Formula  Case  Theory  Remark  Core-level C 1s binding-energy shift (relative to C bonded to H, 2 C and Pt in gaseous Pt(MeCp)Me3, a mean over 2 such atoms, after adding the adsorbate-free surface's work function) [eV]  Initial-state part of the C 1s shift (relative to C bonded to H, 2 C and Pt in gaseous Pt(MeCp)Me3, a mean over 2 such atoms, after adding the adsorbate-free surface's work function) [eV]  Final-state (screening) part of the C 1s shift (relative to C bonded to H, 2 C and Pt in gaseous Pt(MeCp)Me3, a mean over 2 such atoms, after adding the adsorbate-free surface's work function) [eV]
adsorbate-free Ta(110)  C atom (in C8H13Pt; bonded to H, 2 C and Pt, and to Ta of the surface) of reacted Pt(MeCp)Me3 (split into C8H13Pt (on Ta) and CH3 (on Ta)), areal coverage of 0.81 per square nanometer  r²SCAN ΔSCF on r²SCAN+rVV10 geometries  not checked against measurements; other products may be lower  -1.03  1.17  -2.20